Simulation summary

According to DFT (r2SCAN), HfVSi [No. 129] has an E_f of -0.78 eV/atom.
According to DFT (r2SCAN), ScMn4As2 [No. 136] has an E_f of -0.51 eV/atom.
According to DFT (r2SCAN), Na2BiIO6 [No. 14] has an E_f of -1.14 eV/atom.
At the DFT (r2SCAN) level, NdCu9Sn4 [No. 140] shows an E_f of -0.16 eV/atom.
At the r2SCAN+rVV10 level, K2LiUSe4 [No. 10] shows an E_f of -1.45 eV/atom.
At the DFT (r2SCAN) level, Cu [P6/mmm] shows an E_f of 0.08 eV/atom.
At the DFT (r2SCAN) level, Gd6Co2Ga [No. 71] shows an E_f of -0.19 eV/atom.
At the DFT (r2SCAN) level, LaMgNiSn2 [No. 129] shows an E_f of -0.63 eV/atom.
At the DFT (r2SCAN) level, Y4MgAgZn2 [R-3m] shows an E_f of -0.29 eV/atom.
At the DFT (r2SCAN) level, Ce2AcCuN4 [No. 63] shows an E_f of -1.31 eV/atom.
At the r2SCAN+U level, FeNpO4 [No. 14] shows an E_f of -2.45 eV/atom.
According to DFT (r2SCAN), NiPd4Au [No. 47] has an E_f of -0.01 eV/atom.
According to DFT (r2SCAN), ScTi3C2S2 [No. 156] has an E_f of -1.42 eV/atom.
At the r2SCAN+rVV10 level, Cs2AgCaBr5 [Cmc21] shows an E_f of -1.78 eV/atom.
At the DFT (r2SCAN) level, Y12Pd6Al [Im-3] shows an E_f of -0.62 eV/atom.
According to DFT (r2SCAN), Ra4La2RuSbO12 [No. 166] has an E_f of -2.71 eV/atom.
According to r2SCAN+rVV10, CaCd5Cl12 [C2/m] has an E_f of -1.65 eV/atom.
At the DFT (r2SCAN) level, Zr2Ti3Nb2 [C2/m] shows an E_f of 0.11 eV/atom.
According to DFT (r2SCAN), MgMn2Pd5 [I4/mmm] has an E_f of -0.52 eV/atom.
According to r2SCAN+rVV10, K3Y2PaS6 [No. 12] has an E_f of -2.03 eV/atom.
At the DFT (r2SCAN) level, SrYIn2 [No. 123] shows an E_f of -0.52 eV/atom.
At the DFT (r2SCAN) level, Er2Al3Si2 [C2/m] shows an E_f of -0.58 eV/atom.
At the DFT (r2SCAN) level, MgZnSi2P4 [I-4] shows an E_f of -0.45 eV/atom.
According to DFT (r2SCAN), Mg5Zn4 [P63/mcm] has an E_f of -0.03 eV/atom.
According to DFT (r2SCAN), Rb2IF7 [No. 15] has an E_f of -2.24 eV/atom.
At the DFT (r2SCAN) level, CaAg3Zn8 [No. 156] shows an E_f of -0.11 eV/atom.
According to DFT (r2SCAN), Pd7Au5 [C2/m] has an E_f of -0.06 eV/atom.
According to DFT (r2SCAN), MoMnCo4 [F-43m] has an E_f of 0.06 eV/atom.
According to DFT (r2SCAN), TbDyCu2O4 [No. 164] has an E_f of -2.60 eV/atom.
According to r2SCAN+rVV10, C4H10SeSn [No. 14] has an E_f of -0.02 eV/atom.
At the DFT (r2SCAN) level, CsReF6 [No. 148] shows an E_f of -2.66 eV/atom.
At the DFT (r2SCAN) level, Sr3RuC4 [No. 12] shows an E_f of -0.10 eV/atom.